Calculated properties

Nb2Ti4Cu3 [P-3m1]
functional: MS-PBEl
density of states within about 0.2 eV of the Fermi energy: 0.849 states/eV per atom

rhombohedral Bi$_2$Sr$_3$S$_6$ [R$\bar{3}$m, #166]
functional: r2SCAN+D3(BJ)
electron effective mass: 0.40 m_e

tetragonal Mn$_2$VGe [P4/mmm, #123], (100)-plane biaxial strain: -1.2%
functional: AM05
magnetic moment per atom: 0.22 μB per atom

hexagonal Co$_3$MnHf$_2$ [P6$_3$/mmc, #194]
functional: DFT-LDA
remark: not the ground state; doubtful
E$_f$: -0.43 eV/atom

rhombohedral ZrIn$_2$Cl$_6$ [R$\bar{3}$, #148], using the In$_2$ZrBr$_6$ cell parameters
functional: r2SCAN+rVV10
remark: doubtful: the result may have an error that comes from the set-up or the analysis
electron effective mass: 2.45 m_e

rhombohedral H$_6$SeSBr$_2$ [R3m, #160], (0001)-plane biaxial strain: +1%
functional: r2SCAN+D3(BJ)
remark: doubtful: it relaxed to a cell whose proportions differ from the given one's by over 8%
computed smallest direct gap: 4.688 eV

tetragonal Sn$_3$Tl$_5$ [P4/mmm, #123]
functional: HSE06 hybrid DFT
remark: doubtful: it relaxed to a cell whose proportions differ from the given one's by over 8%; without LO-TO splitting
highest-frequency Γ mode without LO–TO splitting: 68 cm-1

orthorhombic AlIn$_5$P$_3$Sb$_3$ [Amm2, #38], +2.4% uniaxial deformation along [010], cell otherwise fixed
functional: DFT-LDA
density of states within about 0.4 eV of the Fermi energy: 0.395 states/eV per atom